Calculated properties

Within r2SCAN+SOC, the V-Co-Ga compound VCoGa (P-62m) is found to have a magnetocrystalline anisotropy constant of 0.13 MJ/m³ and a magnetocrystalline energy of 0.023 meV per magnetic atom.
the Y-Ni-Pt compound Y₂NiPt (Pmc2₁) was studied in DFT-r2SCAN, where its electric field gradient Vzz at Pt equals 18.7 ×10²¹ V/m² and its Pt-site field-gradient asymmetry parameter equals 0.87.
Within DFT-r2SCAN, ZrTaCo₂Ir₂Zn₂ (P-4m2) is found to have an electric field gradient Vzz at Ir of 2.33 ×10²¹ V/m², an Ir-site field-gradient asymmetry parameter of 0.64, a magnitude of CQ(Ir) of 46.0 MHz and a max. NQR freq. (Ir) of 24.5 MHz.
Within r2SCAN+rVV10 with HSE06 band edges, Fdd2 Sr3As4(010) on Pm-3m CsPbCl3(110) (remark: this method missed its lab check) is found to have a conduction band step from CsPbCl₃ to Sr₃As₄ of 0.33 eV.
Cu(HSeO₃)₂ (P2₁/c) (at 300 K) was studied in r2SCAN+rVV10, where its median τph (heat carriers, lowest-κ direction) equals 12 ps.
A Gd dopant on a Bi site (Gd_Bi) in lisiguangite (BiCuPtS₃) (in the growth that favours it most) was studied in r2SCAN with HSE06 band edges, where its formation energy (EF = Eg/2) equals 0.69 eV.
Within r2SCAN+rVV10, the Ba-Zn-Ga compound Ba₂ZnGa (R3m) is found to have a volume of 39.0 Å^3/atom.
CoRuS4 (P21/c) was studied in r2SCAN+SOC, where its orbital magnetic moment of cobalt with spins along [301] equals 0.040 μ_B, its orbital magnetic moment of ruthenium with spins along [301] equals 0.003 μ_B, its orbital magnetic moment of cobalt with spins along the b axis equals 0.037 μ_B and its orbital magnetic moment of ruthenium with spins along the b axis equals 0.008 μ_B.
Within DFT-r2SCAN, the Sr-Zn-In compound Sr₁₂Zn₅In (Immm) is found to have an electric field gradient Vzz at In of -3.76 ×10²¹ V/m², an In-site field-gradient asymmetry parameter of 0.77, a magnitude of CQ(In) of 70.3 MHz and a max. NQR freq. (In) of 11.1 MHz.
Within r2SCAN+SOC, the Hf-Cr-Fe compound HfCrFe (Imma) is found to have an orbital moment per Hf atom for M ∥ [1 0 0.07] of -0.016 μ_B, an orbital moment per Cr atom for M ∥ [1 0 0.07] of -0.059 μ_B, an orbital moment per Fe atom for M ∥ [1 0 0.07] of 0.038 μ_B, an orbital moment per Hf atom for M ∥ [−0.15 0 1] of -0.020 μ_B, an orbital moment per Cr atom for M ∥ [−0.15 0 1] of -0.039 μ_B and an orbital moment per Fe atom for M ∥ [−0.15 0 1] of 0.052 μ_B.
The 197Au Mössbauer spectrum of LiGdAu2 (P63/mmc) was studied in DFT-r2SCAN, where its Au quadrupole splitting equals -0.63 mm/s, its electric field gradient Vzz at Au equals -5.90 ×10²¹ V/m² and its Au-site field-gradient asymmetry parameter equals 0.14.
AgCuHgGeSe₄ (I-4) was studied in r2SCAN+rVV10, where its per-axis rms displacement of Ag atoms from equilibrium at 298 K equals 0.192 angstrom, its per-axis rms displacement of Cu atoms from equilibrium at 298 K equals 0.155 angstrom, its per-axis rms displacement of Hg atoms from equilibrium at 298 K equals 0.179 angstrom, its per-axis rms displacement of Ge atoms from equilibrium at 298 K equals 0.106 angstrom and its per-axis rms displacement of Se atoms from equilibrium at 298 K equals 0.129 angstrom.